DFT results

When single Pd atom on freestanding pristine monolayer 1H-TaS2 is calculated with rev-vdW-DF2 (remark: not checked against measurements), the activation energy for penetration of the sheet from the site where it lands is 3.20 eV.
When one Li atom on free-standing monolayer 1H-MoSe2 with a vacancy of one Mo and three of its Se neighbours (cut from the upper face) is calculated with rev-vdW-DF2 on r2SCAN+rVV10 geometries (remark: not checked against measurements; leaving the opening costs more), the out-of-plane diffusion barrier across the sheet from the top side, from the landing site is 0.25 eV and the Eb(bottom→top) through the sheet, referenced to the landing site is 0.14 eV.
When one Na adatom on free-standing monolayer 1H-MoS2 with three vacant S columns around one ring is calculated with RPBE on r2SCAN+rVV10 geometries (remark: not checked against measurements), the activation energy for penetration of the sheet from the site where it lands is 4.66 eV.
We ran RPBE on r2SCAN+rVV10 geometries on an isolated Pb atom on unsupported graphene with a tetravacancy centred on one C site, its three neighbours also missing (remark: not checked against measurements) and found that its activation energy for penetration of the sheet from the site where it lands is 2.99 eV.
We ran HSE06+rVV10 on r2SCAN+rVV10 geometries on single Sn atom on suspended 1H-MoS2 monolayer with a 21.8° 5-7 tilt grain boundary having Mo-Mo bonds (remark: not checked against measurements) and found that its activation energy for penetration of the sheet from the site where it lands is 2.53 eV.
We ran HSE06+rVV10 on r2SCAN+rVV10 geometries on single V atom on freestanding pristine monolayer 1H-WS2 (remark: not checked against measurements; assumes that the spin changes freely) and found that its activation energy for penetration of the sheet from the site where it lands is 3.25 eV.
We ran rev-vdW-DF2 on r2SCAN+rVV10 geometries on single Fe atom on free-standing ML 1T-PtS2 with a top-bottom S vacancy pair at the shortest possible separation (remark: not checked against measurements; the empty opening is metastable; leaving the opening costs more) and found that its activation energy for penetration of the sheet from the site where it lands is 0.73 eV.
When one Hf atom on a free-standing trigonal-prismatic (1H) WSe2 monolayer missing one Se atom from its upper face is calculated with r2SCAN+rVV10 (remark: not checked against measurements; from below, a trap on the path costs more to leave; assumes that the spin changes freely; leaving the opening costs more), the out-of-plane diffusion barrier across the sheet from the top side, from the landing site is 4.54 eV and the Eb(bottom→top) through the sheet, referenced to the landing site is 0.28 eV.
When one Na atom on a free-standing trigonal-prismatic (1H) NbS2 monolayer missing one S atom from its upper face is calculated with RPBE on rev-vdW-DF2 geometries (remark: not checked against measurements), the out-of-plane diffusion barrier across the sheet from the top side, from the landing site is 4.14 eV and the Eb(bottom→top) through the sheet, referenced to the landing site is 4.26 eV.
We ran HSE06+rVV10 on r2SCAN+rVV10 geometries on Ru adatom on a free-standing GaS monolayer containing a single top-layer S vacancy (remark: not checked against measurements; a trap on the path costs more to leave; from below, a trap on the path costs more to leave; the highest hop lies on one face, not in the crossing; leaving the opening costs more) and found that its out-of-plane diffusion barrier across the sheet from the top side, from the landing site is 2.89 eV and its Eb(bottom→top) through the sheet, referenced to the landing site is 0.05 eV.
When a single K atom on unsupported graphene with a 5-7-7-5 Stone-Wales defect is calculated with HSE06+rVV10 on r2SCAN+rVV10 geometries (remark: not checked against measurements), the activation energy for penetration of the sheet from the site where it lands is 12.35 eV.
When single Ir atom on freestanding pristine monolayer 1H-MoTe2 is calculated with HSE06+rVV10 on r2SCAN+rVV10 geometries (remark: not checked against measurements; a trap on the path costs more to leave), the activation energy for penetration of the sheet from the site where it lands is 0.43 eV.
We ran r2SCAN+rVV10 on one Sc atom on a free-standing 1H-WSe2 monolayer with a top-bottom Se vacancy pair at the closest possible separation (remark: not checked against measurements) and found that its activation energy for penetration of the sheet from the site where it lands is 2.70 eV.
We ran r2SCAN+rVV10 on one Al atom on an ideal, vacancy-free InSe ML membrane (freestanding) (remark: not checked against measurements) and found that its activation energy for penetration of the sheet from the site where it lands is 0.69 eV.
We ran r2SCAN+rVV10 on Mg adatom on free-standing 1H-MoSe2 monolayer with a Mo monovacancy (remark: not checked against measurements; the atom falls into the opening, which then holds it; leaving the opening costs more) and found that its activation energy for penetration of the sheet from the site where it lands is 0.00 eV.
When one V atom on a free-standing 1H-WSe2 monolayer with a top-bottom Se vacancy pair at the closest possible separation is calculated with RPBE on r2SCAN+rVV10 geometries (remark: not checked against measurements), the activation energy for penetration of the sheet from the site where it lands is 1.97 eV.